DFT results

Calculations on B diffusion into the stepped Ru(10-15) surface (1.0 B atoms/nm², from the lowest-energy site within 2.15 Å below the surface to the lowest-energy site at a depth of 2.15–4.3 Å) with RPBE on rescaled rev-vdW-DF2 geometries (remark: not checked against measurements; not the effective barrier, as the route passes a lower minimum that would trap the atom) yield an energy of the saddle point relative to the starting site, without zero-point energy of 2.22 eV.
With BEEF-vdW on rescaled rev-vdW-DF2 geometries, we obtain for inward diffusion of F at the Co/Si-terminated CoSi(100) surface (1.3 F atoms/nm², from its most stable site up to 2.15 Å deep to that 2.15 to 4.3 Å deep) (remark: not checked against measurements; the saddle leads to a state with a displaced host atom; not the effective barrier, as the route passes a lower minimum that would trap the atom) an energy of the saddle point relative to the starting site, without zero-point energy of 0.69 eV.